First-principles data

According to HSE06, an oxygen monovacancy in theta-Al2O3 (space group C2/m, No. 12) (charge -1, spin 1/2, on the O site with 3 Al at a mean 1.79 Å, about Cs symmetry, nucleus: Al with 5 O at 1.89 to 2.07 Å, with the most spin) (remark: the isotropic part lacks core polarization) has a ²⁷Al Fermi contact coupling A_iso of 790 MHz and a b(²⁷Al) = (A_∥ − A_iso)/2 of 21.2 MHz.